| formula | symmetry | method | remark | result |
|---|---|---|---|---|
| Au₂Th₂RaSi₄ | P6̄m2 | DFT (PBE) | - | formation enthalpy -0.67 eV per atom |
| PdMg₂LaSi | I4/mmm | DFT (r2SCAN) | - | formation enthalpy -0.64 eV per atom |
| Rh₂BaGeSi | I4mm | DFT (r2SCAN) | - | crystallographic density D_x 7.02 g/cm3; energy relative to competing phases 6 meV per atom; cohesive energy E_c 5.18 eV per atom; density of states at the Fermi level 0.22 per eV per atom |
| 350 °C-annealed GaAs with a GaP content of 50% and beryllium doping of 10^17.1 cm⁻³ (growth conditions: 480 °C, anion share 0.6, 10^−3.5 bar hydrogen) | - | HSE (33% exact exchange) defect energies in mass action | an upper limit | log10 of the compensating charge density in cm⁻³ 12 |